Simulation summary

DFT (r2SCAN) gives an As_i center in baddeleyite-type HfO2 (in the lowest form on its migration path) (remark: not checked against measurements) a lowest principal value of the defect elastic dipole, q = -1, Fermi energy at the valence-band maximum (expansion positive) of 9.2 eV, a P2 (principal elastic dipole components ordered P1 ≤ P2 ≤ P3, positive = expansive), q = -1, EF = E_VBM of 18.4 eV and a maximum principal elastic dipole, charge -1, EF − E_VBM = 0 (positive for expansion) of 29.4 eV. hybrid DFT (HSE06) gives F on C's site in 4H-SiC (space group P63mc) (in its lowest form at each charge) (remark: not checked against measurements) a lowest principal value of the defect elastic dipole, q = +3, Fermi energy at the valence-band maximum (expansion positive) of -1.7 eV, a P2 (principal elastic dipole components ordered P1 ≤ P2 ≤ P3, positive = expansive), q = +3, EF = E_VBM of 10.3 eV and a maximum principal elastic dipole, charge +3, EF − E_VBM = 0 (positive for expansion) of 12.3 eV. hybrid DFT (HSE06) gives F on O's site in β-Ga2O3 (space group C2/m) (in its lowest form at each charge) (remark: not checked against measurements) a lowest principal value of the defect elastic dipole, q = +1, Fermi energy at the valence-band maximum (expansion positive) of 0.1 eV, a P2 (principal elastic dipole components ordered P1 ≤ P2 ≤ P3, positive = expansive), q = +1, EF = E_VBM of 2.7 eV and a maximum principal elastic dipole, charge +1, EF − E_VBM = 0 (positive for expansion) of 3.1 eV. DFT (r2SCAN) gives the (Si_Al–V_N) defect complex in aluminum nitride AlN (in its lowest form at each charge) (remark: not checked against measurements) a P_min (q = 0), lowest principal value of the elastic dipole tensor Pij (P > 0 for expansion) of -10.3 eV, a middle principal value of the elastic dipole tensor Pij at q = 0 (positive = expands the crystal) of -10.3 eV and a highest principal component of the elastic dipole tensor, P_max (charge state 0, positive for expansion of the host) of 9.9 eV. DFT (r2SCAN) gives a W_Si center in Si (in its lowest form at each charge) a lowest principal value of the defect elastic dipole, q = -1, Fermi energy at the valence-band maximum (expansion positive) of 1.7 eV, a P2 (principal elastic dipole components ordered P1 ≤ P2 ≤ P3, positive = expansive), q = -1, EF = E_VBM of 1.7 eV and a maximum principal elastic dipole, charge -1, EF − E_VBM = 0 (positive for expansion) of 4.4 eV.